With OFR2, we obtain for ZrNi6Zn (P-6m2) (on the lattice of TiNi6Zn) an electronic density of states near the Fermi level (within about 0.2 eV) of 1.095 states/eV per atom. With HISS, we obtain for WCoNi6 (Fmmm) an electronic density of states near the Fermi level (within about 0.2 eV) of 0.304 states/eV per atom, a spin polarization near EF of 22.95 % and a largest on-site spin moment of 2.364 Bohr magnetons. With DFT-LDA, we obtain for FeAlSi2 (Cmcm) an electronic density of states near the Fermi level (within about 0.2 eV) of 0.368 states/eV per atom. Calculations on RhCo3Ag2 (Amm2) with BEEF-vdW yield an electronic density of states near the Fermi level (within about 0.2 eV) of 1.079 states/eV per atom, a spin polarization near EF of -73.10 % and a largest on-site spin moment of 1.844 Bohr magnetons. With r²SCAN, we obtain for Ca3TaO6 (C2/m) (+3% biaxial strain in the (100) plane) an electronic density of states near the Fermi level (within about 0.2 eV) of 0.904 states/eV per atom, an elastic strain energy of 14.91 meV per atom and an avg. in-plane stress (+ = tension) of 5.925 GPa. With HSE03, we obtain for γ′-Ni3Al (Pm-3m) an electronic density of states near the Fermi level (within about 0.2 eV) of 0.255 states/eV per atom, a spin polarization near EF of 14.12 %, an isotropic shear modulus μ (Hill approximation) of 83.87 GPa, a Hill Young's modulus EH of 217.5 GPa, a second-order elastic constant C11 of 234.7 GPa and a second-order elastic constant C12 of 150.1 GPa. Measurements on it find a shear modulus of 77.3 GPa (L1_2), a Young's modulus of 203.1 GPa (polycrystal, 298 K), a C11 of 230 GPa and a C12 of 149 GPa (L1_2, extrapolated to 0 K). Calculations on LuNiSi2 (Cmcm) with r²SCAN yield an electronic density of states near the Fermi level (within about 0.2 eV) of 0.514 states/eV per atom. With r2SCAN-L, we obtain for Nb2SiC (P63/mmc) (on the lattice of Nb2AlC) an electronic density of states near the Fermi level (within about 0.2 eV) of 0.581 states/eV per atom. With DFT-LDA, we obtain for FeRh2Al3 (P4/mmm) an electronic density of states near the Fermi level (within about 0.2 eV) of 0.544 states/eV per atom. With r²SCAN, we obtain for Y2CrRu2 (Immm) an electronic density of states near the Fermi level (within about 0.2 eV) of 0.831 states/eV per atom, an isotropic shear modulus μ (Hill approximation) of 36.58 GPa, a Hill Young's modulus EH of 100.2 GPa, an isotropic Poisson ratio (VRH) of 0.370, a polycrystalline P-wave velocity of 4.888 km/s and an aggregate shear-wave velocity VS of 2.220 km/s. Calculations on Mo2VN (P63/mmc) with GGA-PBEsol yield an electronic density of states near the Fermi level (within about 0.2 eV) of 0.781 states/eV per atom. Calculations on TaGeW2Si2 (Amm2) (at 20 GPa) with r²SCAN yield an electronic density of states near the Fermi level (within about 0.2 eV) of 0.515 states/eV per atom. Calculations on Ir2PtNi (Cmcm) with HSE yield an electronic density of states near the Fermi level (within about 0.2 eV) of 0.799 states/eV per atom. Calculations on YAu2Sn2 (P4/nmm) with WC yield an electronic density of states near the Fermi level (within about 0.2 eV) of 0.310 states/eV per atom. Calculations on MgZrPd2 (Fm-3m) with GGA-PBEsol yield an electronic density of states near the Fermi level (within about 0.2 eV) of 0.648 states/eV per atom, a ⟨vF⟩ of 5.095 10⁵ m/s, an isotropic shear modulus μ (Hill approximation) of 39.76 GPa, a Hill Young's modulus EH of 108.6 GPa, a second-order elastic constant C11 of 169.4 GPa and a second-order elastic constant C12 of 118.3 GPa. With AM05, we obtain for Li2BaCd2Ge2 (R-3m) (+2% uniaxial strain along [1-100], other dimensions held) an electronic density of states near the Fermi level (within about 0.2 eV) of 0.248 states/eV per atom.